| Crystal | Space group | System | observed | Method | Result |
|---|---|---|---|---|---|
| WC-type MoN | P-6m2 | +1.6% biaxial strain in the (0001) plane | unstrained MoN (Bh, P-6m2): a = 2.87, c = 2.81 Å; unstrained MoN (phase not stated): density 9180 kg/m³ | r2SCAN | lattice parameter a 2.907 Å; cell parameter along the c axis 2.813 Å; density 8.866 g/cc; ⟨dNN⟩ 2.190 Å; shortest center-to-vertex distance in the N coordination polyhedron 2.190 Å; maximum first-shell N–neighbour separation r_max 2.190 Å |
| Ag2InVO5 | P4mm | - | - | r2SCAN+rVV10 | theoretical E_gap 0.00 eV |